- a shorted capacitor of wurtzite Al0.67Sc0.33N (0001) between Ti-ended TiN(111) electrodes, 8 cation planes thick, ordered alloy with zigzag chains of the rarer cation, rock-salt TiN strained to fit the film, abrupt single-domain model, with Ta in place of the metal of the electrode's first plane at its top interface, polarized away from the top interface: LDA on r2SCAN+rVV10 geometries (remark: not checked against measurements; the electrode is strained by up to 5.6%; an electrode reconstructed) shift of the top interface's electron barrier from the unmodified interface's -0.05 eV
- ferroelectric Pca2_1 Hf0.5Zr0.5O2(001) film sandwiched between W(110) electrodes under short-circuit conditions, thickness 8 cation planes, ordered alloy, bcc W electrodes strained onto the film, abrupt single-domain, P with respect to cubic fluorite, top interface with its first electrode layer replaced by Ru, P directed toward the top: PBEsol on r2SCAN+rVV10 geometries (remark: not checked against measurements; an electrode reconstructed) shift of the top interface's electron barrier from the unmodified interface's 0.44 eV